Calculated properties

Task: estimate the r²SCAN+U result for Ca6Ni5O15 in P21, no. 4 (600 K).
Answer: κL along a in a single 100 nm grain 2.2 W m-1 K-1, lattice thermal conductivity κL of an individual 100 nm crystallite along the b axis 1.4 W m-1 K-1 and phonon thermal conductivity in the c direction inside one 100 nm grain 2.6 W m-1 K-1

Task: estimate the r2SCAN meta-GGA result for CaBi2O4 in C2/m (at 300 K).
Answer: κL along a in a single 100 nm grain 1.6 W m-1 K-1, lattice thermal conductivity κL of an individual 100 nm crystallite along the b axis 5.0 W m-1 K-1 and phonon thermal conductivity in the c direction inside one 100 nm grain 2.1 W m-1 K-1

Task: estimate the r²SCAN+U result for MgNi4O8 in R-3m (at 300 K).
Answer: κL along a in a single 100 nm grain 20 W m-1 K-1, lattice thermal conductivity κL of an individual 100 nm crystallite along the b axis 20 W m-1 K-1 and phonon thermal conductivity in the c direction inside one 100 nm grain 7.0 W m-1 K-1

Task: estimate the r2SCAN meta-GGA result for AgIrTeO6 in P-31c, no. 163 (300 K).
Answer: κL along a in a single 100 nm grain 5.6 W m-1 K-1, lattice thermal conductivity κL of an individual 100 nm crystallite along the b axis 5.6 W m-1 K-1 and phonon thermal conductivity in the c direction inside one 100 nm grain 1.2 W m-1 K-1

Q: What does r2SCAN meta-GGA give for CuGaSiSe4 in I-4 (at 300 K)?
A: The κL along a in a single 100 nm grain is 2.9 W m-1 K-1, the lattice thermal conductivity κL of an individual 100 nm crystallite along the b axis is 2.9 W m-1 K-1 and the phonon thermal conductivity in the c direction inside one 100 nm grain is 4.1 W m-1 K-1.

Task: estimate the r2SCAN meta-GGA result for ScGa(BO3)2 in R-3, no. 148 (300 K).
Answer: κL along a in a single 100 nm grain 10 W m-1 K-1, lattice thermal conductivity κL of an individual 100 nm crystallite along the b axis 10 W m-1 K-1 and phonon thermal conductivity in the c direction inside one 100 nm grain 7.3 W m-1 K-1

Task: estimate the r2SCAN meta-GGA result for Ba3ZnIrO6 in C2/c, no. 15 (300 K).
Answer: κL along a in a single 100 nm grain 1.9 W m-1 K-1, lattice thermal conductivity κL of an individual 100 nm crystallite along the b axis 1.6 W m-1 K-1 and phonon thermal conductivity in the c direction inside one 100 nm grain 1.7 W m-1 K-1

Task: estimate the r2SCAN meta-GGA result for Sr5V3O12(O2) in P63/m (at 300 K).
Answer: κL along a in a single 100 nm grain 0.82 W m-1 K-1, lattice thermal conductivity κL of an individual 100 nm crystallite along the b axis 0.82 W m-1 K-1 and phonon thermal conductivity in the c direction inside one 100 nm grain 1.5 W m-1 K-1